Calculated properties

4H-SiC, pair made of a carbon self-interstitial and a boron dopant on a carbon site, 4H polytype, charge 0, spin 1/2, on the quasi-cubic site of C, about Cs symmetry, nucleus: C with 4 Si at 1.85 to 1.89 Å, 2.8 Å from the atom with the most spin, mean of 2 alike by DD-PBE0 on HSE06 geometries (remark: this charge is never the stable one) → A_iso(¹³C) 18.1 MHz, axial component b of the carbon-13 hyperfine tensor (A∥ = a + 2b) 1.75 MHz, ∫(ρ↑ − ρ↓) dV over the atom's Voronoi cell 0.019 electrons
cubic diamond (C), substitutional oxygen, charge -1, spin 1/2, about Cs symmetry, nucleus: C with 4 C at 1.53 to 1.55 Å, 2.32 Å from the atom with the most spin, mean of 2 alike by r²SCAN on HSE06 geometries (remark: in a test radical the isotropic part was over 25% off the all-electron value) → A_iso(¹³C) 42.6 MHz, axial component b of the carbon-13 hyperfine tensor (A∥ = a + 2b) 3.77 MHz
zincblende Si0.5Ge0.5, pair made of an interstitial hydrogen atom and a carbon dopant on a silicon site, an ordered alloy, charge 0, spin 1/2, about C3v symmetry, nucleus: C with 1 H at 1.11 Å and 3 Ge at 2.05 Å, part of the defect, 3.27 Å from the atom with the most spin by DD-PBE0 on HSE06 geometries → A_iso(¹³C) 102 MHz, axial component b of the carbon-13 hyperfine tensor (A∥ = a + 2b) 5.35 MHz, ∫(ρ↑ − ρ↓) dV over the atom's Voronoi cell 0.055 electrons
Si, pair made of an interstitial carbon atom and substitutional gold, charge -2, spin 1/2, about Cs symmetry, nucleus: C with 3 Si at 1.81 to 1.86 Å, part of the defect and with the most spin by PBEsol on HSE06 geometries (remark: another electronic state than HSE06's) → A_iso(¹³C) 2.27 MHz, axial component b of the carbon-13 hyperfine tensor (A∥ = a + 2b) 3.08 MHz, ∫(ρ↑ − ρ↓) dV over the atom's Voronoi cell 0.036 electrons